{"formula": "Ca3LaCo8P8", "sg": "P4/mmm", "xc": "r2SCAN", "net magnetic moment μ [μB per atom]": 0.3}
{"formula": "NaTlUF₆", "sg": "P-31c", "xc": "r2SCAN+U", "magnitude of the U spin magnetic moment with spin-orbit coupling [μB]": 1.57, "net spin moment with SOC [μB per formula unit]": 1.90}
{"formula": "Tl₂PbNp₃S₈", "sg": "R3m", "xc": "r2SCAN+rVV10", "ΔE_f [eV/atom]": -1.3}
{"formula": "TiNi2Zn3", "sg": "Fd-3m", "xc": "r2SCAN", "ΔE_f [eV/atom]": -0.3}
{"formula": "K₂Pt₃US₆", "sg": "Fmmm", "xc": "r2SCAN", "NN Pt–S separation [Å]": 2.35, "NN U–S separation [Å]": 2.74, "NN K–S separation [Å]": 3.22}
{"formula": "Ba₂ZnIn₃Ga₄", "sg": "P-4m2", "xc": "r2SCAN", "imaginary part of the dielectric constant due to interband transitions at 3 eV": 16, "imaginary part of the dielectric constant due to interband transitions at 5 eV": 4.7}
{"formula": "PbTaSbO₆", "sg": "P-31c", "case": "121Sb Mössbauer resonance", "xc": "r2SCAN", "isomer shift (IS) at the Sb site relative to InSb [mm/s]": 7.97, "nuclear quadrupole coupling constant of antimony [mm/s]": -0.66, "electric field gradient V_zz at Sb [×10²¹ V/m²]": 1.51, "asymmetry parameter of the electric field gradient at Sb": 0.00}
{"formula": "La₂Ni₂SbAs", "sg": "P-6m2", "xc": "HSE06", "computed E_g (with SOC) [eV]": 0.00}